Simulation summary

ordered Cd0.25Hg0.25Zn0.5S (P3m1, No. 156), biaxially strained by -2% in the (0001) plane by HSE06@PBE => computed band gap 1.59 eV
Sc3In2GaSe6Te3, isolated sheet by DFT (PBEsol) (remark: doubtful) => mean distance to the nearest neighbour 2.691 Å, height between the outermost atoms 6.498 Å
Sn3SSe2 (Cmmm) by DFT (PBEsol) => longest distance from Se to its first shell of neighbours 3.023 Å
ZrMn4Al8 (I4/mmm, No. 139), P = 4 GPa by vdW-DF-cx => density of states within about 0.4 eV of the Fermi level 0.636 states/eV per atom